Simulation summary

| compound | space group | functional | result |
|---|---|---|---|
| ZrPbO3 | No. 87 | r2SCAN+rVV10, harmonic | softest optical mode frequency at the Γ point (r2SCAN, negative for an unstable mode) -39 1/cm; highest Γ-point phonon frequency without LO-TO splitting (r2SCAN) 770 1/cm; DFT (r2SCAN) frequency of the lowest-lying period-doubling lattice mode (imaginary taken as negative) -27 1/cm; largest-magnitude imaginary frequency in the r2SCAN phonon spectrum (shown as negative, 0 if none) -39 1/cm; maximum phonon energy ħω_max (r²SCAN) 786 1/cm |
| Mg3CaSi4O12 | No. 5 | r2SCAN, harmonic | softest optical mode frequency at the Γ point (r2SCAN, negative for an unstable mode) 119 1/cm; highest Γ-point phonon frequency without LO-TO splitting (r2SCAN) 1056 1/cm; DFT (r2SCAN) frequency of the lowest-lying period-doubling lattice mode (imaginary taken as negative) 68 1/cm; largest-magnitude imaginary frequency in the r2SCAN phonon spectrum (shown as negative, 0 if none) 0 1/cm; maximum phonon energy ħω_max (r²SCAN) 1139 1/cm; phonon DOS centroid (r2SCAN) 489 1/cm |
| B2 RuSc | - | r2SCAN, harmonic | softest optical mode frequency at the Γ point (r2SCAN, negative for an unstable mode) 214 1/cm; highest Γ-point phonon frequency without LO-TO splitting (r2SCAN) 214 1/cm; DFT (r2SCAN) frequency of the lowest-lying period-doubling lattice mode (imaginary taken as negative) 124 1/cm; largest-magnitude imaginary frequency in the r2SCAN phonon spectrum (shown as negative, 0 if none) 0 1/cm; maximum phonon energy ħω_max (r²SCAN) 304 1/cm; phonon DOS centroid (r2SCAN) 175 1/cm |
| ZnTlLiS2 | No. 119 | r2SCAN, harmonic | softest optical mode frequency at the Γ point (r2SCAN, negative for an unstable mode) 17 1/cm; highest Γ-point phonon frequency without LO-TO splitting (r2SCAN) 431 1/cm; DFT (r2SCAN) frequency of the lowest-lying period-doubling lattice mode (imaginary taken as negative) -6 1/cm; largest-magnitude imaginary frequency in the r2SCAN phonon spectrum (shown as negative, 0 if none) -6 1/cm; maximum phonon energy ħω_max (r²SCAN) 450 1/cm |